DFT results

[DD-RSH-CAM] zinc blende SiC, Cd dopant on a Si site (Cd_Si): ZPL (e⁻ capture at q = 0) = 1.23 eV, relaxation energy E_rel (electron capture, initial charge 0) = 0.28 eV, average phonon energy for electron capture in charge state 0 = 70 meV, lower bound on the HR factor for electron capture at charge 0 = 4.0, classical activation energy for non-radiative electron capture by a centre of charge 0 = 0.81 eV, emission peak energy for radiative electron capture in charge state 0 = 0.95 eV
[hybrid DFT (HSE06)] HfZrO4 (space group Cmmm), W on Zr's site: zero-phonon line energy E_ZPL for capture of a hole by the defect with charge +1 = 3.02 eV, structural relaxation energy after a defect of charge +1 captures a hole = 1.11 eV, mean phonon energy Eph for capture of a hole by the +1 charge state = 80 meV, lower bound on the Huang–Rhys factor S for hole capture in charge state +1 = 14.0, classical activation barrier to radiationless hole capture at a centre of charge +1 = 0.81 eV, photoluminescence peak energy for radiative recombination of a valence-band hole with the defect in charge state +1 = 1.90 eV